{"compound": "Na3AuGe4", "space_group": "Pmmn", "method": "DFT-HSE06", "calculated electronic band gap [eV]": 0.50}